Computed values

| crystal | symmetry | system | method | remark | log10 of the phosphorus solubility (atoms per host atom) at 100 °C | log10 of the phosphorus solubility (atoms per host atom) at 400 °C | log10 of the phosphorus solubility (atoms per host atom) at 800 °C |
|---|---|---|---|---|---|---|---|
| platinum (Pt) | Fm-3m | one phosphorus atom captured by a single vacancy, exposed to P2 gas at 1 bar, equilibrium vacancy population, compound formation suppressed | r2SCAN+rVV10 on rescaled r2SCAN geometries | not checked against measurements; run without spin, though r2SCAN would give the crystal moments; beyond the dilute limit, so only a formal value | 10.9 | 4.6 | 1.7 |